DFT results

Compound & Symmetry & Case & Functional & Result \\
\hline
monoclinic Ag2Ga2SeS3 & C2 & - & HSE06 & calculated smallest direct band-gap energy E_g,dir 2.01 eV; calculated density 4.88 g/cm^3; E_hull (compound itself excluded from the hull) 4 meV per atom \\
tetragonal Fe3Co4Si & I4/mmm & - & r2SCAN & magnetic moment per atom 1.97 μB/atom \\
trigonal HgSb2 & P-3m1 & - & r²SCAN with the coupling to phonons & r2SCAN Sommerfeld coefficient 3.74 mJ/(mol K²) \\
orthorhombic K4ZnW3O12 & P212121 & gap: HSE06, wavelength: 633, height: 127 & r²SCAN with the gap of HSE06, with independent particles & maximum refractive index over all polarization directions at a wavelength of 633 nm 1.65 \\